Simulation summary

HSE06 hybrid DFT predicts that a H–As defect pair (H_i–As_Ga) in GaAs (charge 0, spin 1/2, about C3v symmetry, nucleus: As with 1 H at 1.56 Å and 3 As at 2.52 Å, part of the defect, 2.52 Å from the atom with the most spin) (remark: this charge is never the stable one) has a ⁷⁵As nuclear quadrupole coupling constant of -73.9 MHz, an asymmetry parameter η of 0.00, a spin-up minus spin-down electron count in the atom's Voronoi cell of 0.084 electrons, a site-projected net spin of s character (PAW sphere) of 0.106 electrons and a p-projected spin magnetization within the atom's PAW sphere of -0.009 electrons.